First-principles data

Formula & Space group & System & Functional & Remark & Result \\
\hline
one adsorbed Ru atom on a (0001)-oriented Ti substrate compressed by 3% along both in-plane directions & - & - & transition-state theory on r2SCAN+rVV10 with PBEsol's prefactor & not checked against measurements; probably depends on the cell's size; the clean slab's structure differs between functionals & rate per path of hopping in the easiest direction (25 °C) 1.9e+08 s⁻¹; rate per path of hopping in the easiest direction (100 °C) 1.3e+09 s⁻¹; rate per path of hopping in the easiest direction (250 °C) 1.1e+10 s⁻¹; rate per path of hopping in the easiest direction (400 °C) 3.6e+10 s⁻¹ \\
Mn at the Ir(111)/α-quartz SiO2(0001) coincidence interface with O-terminated SiO2 & - & substituting on the most compressed Ir site, one solute atom per 0.83 nm², matched at 13:4 surface cells, rotated by 13.9°, SiO2 strained by -0.4% and -0.4% & r2SCAN & not checked against measurements; an idealized interface, with no sites tried inside the SiO2; the partner has distorted; a lower, rearranged form isn't counted & segregation energy from a substitutional site in bulk Ir (negative if bound) -0.50 eV \\
alpha-quartz O2Si & - & Pt_Si center, net spin 2 μB at charge 0 and 1 μB at charge -1 & r2SCAN & - & mass-weighted displacement ΔQ between the charge states (0/-1) 5.61 amu^½ Å; largest displacement of an atom between the charge states (0/-1) 0.79 Å \\
gas-phase reaction YCl2(NEtMe) → YCl2 + NEtMe & - & - & a collision-limit estimate on PBE0-D3(BJ) & not checked against measurements & log10 of an upper bound on the high-pressure rate constant in s⁻¹ (200 °C) -19.8; log10 of an upper bound on the high-pressure rate constant in s⁻¹ (300 °C) -12.9; log10 of an upper bound on the high-pressure rate constant in s⁻¹ (400 °C) -8.1 \\
amorphous Si3N4 with 4.3 NH2 and 4.3 NH per nm² & - & reaction triazole → C2H2N3* + H* (by N-H scission, opening one of the surface's Si-N bonds; triazole = 1,2,4-triazole), 1.16 nm² cell & optB88-vdW//r2SCAN+rVV10 & not checked against measurements; its edge-sharing tetrahedra may be unusually reactive; one patch of a glass that a learned potential made; the slab has a lower form & reaction energy (from the separated reactants to the adsorbed products) -1.00 eV \\
CdTe & No. 216 & (111) intrinsic stacking fault, under 3% compressive strain along the plane's normal, counting the work against that constant stress & LDA on r2SCAN geometries & not checked against measurements & fault energy 18.9 mJ/m² \\
a-InGaZnO4 & - & O atom (bonded to 2 In and 1 Ga; 2.50 Å from the defect) at interstitial H (charge -1; as H on metal; nearest metals In at 1.9 Å, In at 2.2 Å, Ga at 2.6 Å, Ga at 2.6 Å and Zn at 2.8 Å) & HSE06 on r2SCAN geometries & such values missed their lab check; a learned potential made the glass; usually not the lowest form at this charge & quadrupole coupling C_Q of ¹⁷O 4.78 MHz \\
Si(100)-(2×1):F with one F on each dimer atom & - & etch step (*O)(*Si)(*SiF)SiF + F(g) → (*Si)(*SiF)SiF2 + *O• (F• breaking the Si-O back bond, from the Si side; O inserted in one of its back bonds), 1.18 nm² cell & r2SCAN+rVV10 & other bonds change too & zero-point correction to the reaction energy (from the separated reactants to the product) 0.02 eV \\
isolated slab of 5 cation layers cleaved from bulk Fm-3m fluorite CeO2 parallel to (111) & - & with 3 H2O taken up on each face per 51 Å² cell & r2SCAN+rVV10 & not checked against measurements; sensitive to the arrangement of H & change from the bulk in the spacing between cation layers 1 and 2 (counted from the face with the higher vacuum level) -0.2 %; change from the bulk in the spacing between cation layers 2 and 3 (counted from the face with the higher vacuum level) 0.1 %; change from the bulk in the spacing between cation layers 3 and 4 (counted from the face with the higher vacuum level) 0.1 %; change from the bulk in the spacing between cation layers 4 and 5 (counted from the face with the higher vacuum level) -0.3 % \\
clean Ir(111) surface & - & C atom (bonded to H and 2 C, and to Ir of the surface) of intact adsorbed (1,3-cyclohexadiene)(methylcyclopentadienyl)iridium, coverage 0.98 per nm² & PBEsol ΔSCF on r2SCAN+rVV10 geometries & its lab check passed, but had no case like this; partly dissociated, with a bond stretched by over 18% & core-level C 1s binding energy (from the Fermi level, calibrated to one measured line) 284.00 eV \\
gaseous MnS2 & - & name: manganese disulfide & ωB97M-V//ωB97X-D3(BJ) & spin-contaminated & change in the cation's energy on relaxing from the neutral's geometry (the cation is rearranged) -1.32 eV; change in the anion's energy on relaxing from the neutral's geometry -0.03 eV \\
clean Ru(0001) surface & - & pentakis(dimethylamido)tantalum adsorbed on a full inhibitor layer of butanethiol (bound by BuSH → C4H9S* + ½ H2; 5.7 per nm²), less one molecule per cell,, 1.57 nm² cell & r2SCAN+rVV10 & - & shortest distance from the molecule's Ta to an inhibitor's H 3.35 Å; height of the precursor's Ta above the undisturbed layer's top heavy atom 3.0 Å; net Bader charge of the adsorbed molecule 0.01 e \\
Mo(110) surface with a 1/2 ML (2×1) oxygen overlayer in threefold sites & - & O atom (bonded to Ru, and to 3 Mo of the surface; one of 3 alike) of intact adsorbed RuO4, coverage 0.89 per nm² & PBEsol ΔSCF on r2SCAN+rVV10 geometries & its lab check passed, but had no case like this; partly dissociated, with a bond stretched by over 18%; at best metastable, as a reacted form is lower; a bond of the surface opens & core-level O 1s binding energy (from the Fermi level, calibrated to one measured line) 530.90 eV \\
gas-phase electron–TaHCl2 collision process yielding the TaHCl⁺ fragment ion, a neutral Cl atom and 2 free electrons & - & - & PBE0-D3(BJ)//ωB97X-D3(BJ) & not checked against measurements & thermochemical threshold energy at 0 K 12.72 eV \\
w-GaN:La with La at 8.33% of cation sites & - & stress-free, one quasi-random Ga44La4N48 cell & r2SCAN+rVV10 & - & mean Born effective charge of Ga (perpendicular to c) 2.67 e; mean Born effective charge of Ga (along c) 2.79 e; mean Born effective charge of La (perpendicular to c) 3.90 e; mean Born effective charge of La (along c) 4.03 e; mean Born effective charge of N (perpendicular to c) -2.77 e; mean Born effective charge of N (along c) -2.89 e \\
fcc Cu(110) under a thin melt-quenched Si3N4 layer & - & layer of 51 atoms per nm², mean of 2 samples, 108 Å² surface cell & r2SCAN + Boltzmann transport & this method missed its lab check; a learned potential made the layer & diffuseness 1 - p of electron scattering (share of drift momentum lost, 0 if specular) 0.734; added resistivity times thickness per surface of a thick film (averaged over current directions) 9.66 μΩ cm nm; added resistivity times thickness per surface of a thick film (current along [1-10]) 9.45 μΩ cm nm; added resistivity times thickness per surface of a thick film (current along [001]) 9.86 μΩ cm nm \\
amorphous GaZnO_x (Ga/Zn = 1/5) & - & O atom (neighbours Zn at 1.83 Å (which has 4 O), Zn at 1.90 Å (4 O), Zn at 1.90 Å (4 O); 3.15 Å from the defect) at an O vacancy (charge 0; the missing O was bonded to 4 Zn; nearest metals Zn at 1.4 Å, Zn at 1.9 Å, Zn at 1.9 Å, Ga at 3.3 Å and Zn at 3.5 Å) & r2SCAN & such values missed their lab check; a learned potential made the glass & quadrupole coupling C_Q of ¹⁷O 4.55 MHz; field-gradient asymmetry η 0.42 \\
isolated HCl molecule on unsupported graphene with a V_6 pore (one hexagon removed) lined by 6 O atoms in place of C & - & - & RPBE-D3(0) on r2SCAN+rVV10 geometries & r2SCAN+rVV10 missed its lab check on the few such cases measured; partly strain, at r2SCAN+rVV10's lattice constant & energy relative to the free gas (at the transition state for passing through) 0.76 eV; barrier to pass through the sheet from its physisorption well 1.01 eV \\
gaseous ZnHEt & - & - & PBE0-D3(BJ) & - & Zn-H distance (centre to ligand) 1.529 Å; Zn-C distance (centre to ligand) 1.939 Å; intrinsic atomic orbital charge on the central Zn 1.08 e; Bader charge on the central Zn 0.76 e \\
the reaction cyclo[C(CH2CH3)(SiI2)CHCHCHCH]* → cyclo[C(CH2CH3)(SiI)CHCHCHCH]* + I* on Ru/Si-terminated CsCl-type RuSi(110) & - & - & rev-vdW-DF2 & not checked against measurements & reaction energy (each species adsorbed separately) -0.33 eV \\
amorphous phase of In-Ga-Zn-O with 2:3:1 cation stoichiometry & - & In atom (with a share of the trapped electrons; neighbours O at 2.08, 2.15 and 2.20 Å; nearest metal Ga at 2.75 Å; 1.77 Å from the defect) at an O vacancy (charge 0; the missing O was bonded to 1 In and 3 Ga; nearest metals In at 1.8 Å, Ga at 2.0 Å, Ga at 2.3 Å, Ga at 2.3 Å and Zn at 3.5 Å) & r2SCAN & such values missed their lab check, which had only other elements; a learned potential made the glass & quadrupole coupling C_Q of ¹¹⁵In -281 MHz; field-gradient asymmetry η 0.73 \\
complex of one oxygen vacancy and 2 hydrogen atoms near the a-Al2O3/a-InGaZn4O7 interface & - & 6.4 Å into the amorphous InGaZn4O7 from interface 1 & HISS & one site in one model; the glass itself may hold the carrier; the passivant doesn't stay bonded at the defect; a nearby site is lower; a lower state of another sort isn't counted; includes a wider rearrangement of the stack; the same calculation in HSE06 missed its lab check & transition level above valence band of amorphous InGaZn4O7 (+4/+2) 2.45 eV; transition level above valence band of amorphous InGaZn4O7 (+2/0) 3.33 eV \\
gaseous GaBr3(NHMe2) & - & name: tribromo(dimethylamine)gallium & ωB97M-V//ωB97X-D3(BJ) & not checked against measurements & vertical ionization energy 10.02 eV; adiabatic ionization energy 9.29 eV; adiabatic electron affinity 0.91 eV; anion vertical detachment energy 2.49 eV \\
clean Rh(111) surface & - & C atom (in C2H5Zn; bonded to 2 H, C and Zn) of the adsorbed product of the step ZnEt2 → ZnEt* + Et*, coverage 1.01 per nm² & RPBE ΔSCF on r2SCAN+rVV10 geometries & its lab check passed, but had no case like this; the product may have lower forms & core-level C 1s binding energy (from the Fermi level, calibrated to one measured line) 283.00 eV \\